DFT results

In experiments on Fe2O4Si (Fd-3m), the density is 4.85 g/cm³ (spinel). Calculations on gamma-Fe2O4Si (space group Fd-3m, #227) with r²SCAN+U yield a density of 4.82 g/cm³ and an energy above competing phases of 16 meV/atom.

Calculations on Ag2BaS4Si (space group I222, #23) with r²SCAN+rVV10 yield a density of 4.67 g/cm³, an energy above competing phases of -25 meV/atom and a cohesive energy of 4.28 eV/atom.

Calculations on L21 Co2GaMn with r²SCAN yield a density of 8.81 g/cm³, an energy above competing phases of 2 meV/atom, a cohesive energy of 4.09 eV/atom and a states at Fermi level of 0.59 per eV per atom.

With r²SCAN+rVV10, we obtain for Bi4InTe7 (space group P-3m1, #164) a density of 7.50 g/cm³, an energy above competing phases of 19 meV/atom, a cohesive energy of 2.81 eV/atom and a states at Fermi level of 0.33 per eV per atom.

Calculations on K2O7Te3 (space group P-1, #2) with r²SCAN yield a density of 4.17 g/cm³, an energy above competing phases of 25 meV/atom and a cohesive energy of 3.73 eV/atom.

Calculations on Hg4SSe3 (space group Pmn2_1, #31) with r²SCAN yield a density of 7.76 g/cm³, an energy above competing phases of 16 meV/atom, a cohesive energy of 1.79 eV/atom and a states at Fermi level of 0.01 per eV per atom.

Calculations on Rb5GdMo4O16 (space group P2/m) with r²SCAN+U yield a density of 4.35 g/cm³ and an energy above competing phases of 2 meV/atom.

Calculations on MgBe2P2 (space group P-3m1) with r²SCAN+rVV10 yield a density of 2.44 g/cm³, an energy above competing phases of -89 meV/atom and a cohesive energy of 3.92 eV/atom.

With r²SCAN, we obtain for Au3Cd5 (space group I4/mcm, #140) a density of 12.10 g/cm³, an energy above competing phases of -1 meV/atom, a cohesive energy of 2.16 eV/atom and a states at Fermi level of 0.15 per eV per atom.

With r²SCAN, we obtain for AsGd2O5 (space group P4/n, #85) a density of 7.60 g/cm³, an energy above competing phases of 41 meV/atom and a cohesive energy of 6.04 eV/atom.

Calculations on AlCr3Mn2S8 (space group R-3m, #166) with r²SCAN yield a density of 3.53 g/cm³, an energy above competing phases of -2 meV/atom and a cohesive energy of 4.30 eV/atom.

With rev-vdW-DF2, we obtain for GeLaSb (space group Cmcm, #63) a density of 6.85 g/cm³, an energy above competing phases of 12 meV/atom and a states at Fermi level of 0.34 per eV per atom.

With r²SCAN+rVV10, we obtain for AsInSe (space group Pm, #6) a density of 4.89 g/cm³, an energy above competing phases of 71 meV/atom and a cohesive energy of 3.19 eV/atom.

Calculations on SnV6O12 (space group P-1) with r²SCAN+U yield a density of 5.29 g/cm³ and an energy above competing phases of 55 meV/atom.

Calculations on Li3Pd4Sn11 (space group Amm2, #38) with r²SCAN yield a density of 7.69 g/cm³, an energy above competing phases of 27 meV/atom, a cohesive energy of 3.46 eV/atom and a states at Fermi level of 0.30 per eV per atom.

With r²SCAN+U, we obtain for CrGaO3 (space group C2/c, #15) a density of 4.95 g/cm³ and an energy above competing phases of 97 meV/atom.

Calculations on hexagonal perovskite Ba3MgO9Ru2 with r²SCAN yield a density of 6.35 g/cm³, an energy above competing phases of -78 meV/atom and a cohesive energy of 5.40 eV/atom.

Calculations on Ag5Pd3 (space group Cmmm, #65) with rev-vdW-DF2 yield a density of 10.93 g/cm³, an energy above competing phases of 7 meV/atom and a states at Fermi level of 0.34 per eV per atom.

With r²SCAN, we obtain for CoFeGe2Ho (space group I-4m2, #119) a density of 8.70 g/cm³, an energy above competing phases of 43 meV/atom and a states at Fermi level of 0.39 per eV per atom.

Calculations on SrNi2Sb2 (space group I4/mmm) with r²SCAN yield a density of 7.00 g/cm³, an energy above competing phases of 12 meV/atom, a cohesive energy of 3.80 eV/atom and a states at Fermi level of 0.46 per eV per atom.

Calculations on Cd3NaO4 (space group Pm-3m, #221) with r²SCAN yield a density of 7.05 g/cm³, an energy above competing phases of 63 meV/atom, a cohesive energy of 3.13 eV/atom and a states at Fermi level of 0.43 per eV per atom.

With r²SCAN, we obtain for Ag2Ga2S3Te (space group C2, #5) a density of 5.10 g/cm³, an energy above competing phases of 25 meV/atom and a cohesive energy of 3.35 eV/atom.

With r²SCAN, we obtain for SrCaTl (space group Pnma) a density of 5.12 g/cm³, an energy above competing phases of -8 meV/atom and a cohesive energy of 2.42 eV/atom.

With r²SCAN, we obtain for LaRuSi2 (space group P2_1/m, #11) a density of 6.43 g/cm³, an energy above competing phases of -25 meV/atom, a cohesive energy of 5.77 eV/atom and a states at Fermi level of 0.42 per eV per atom.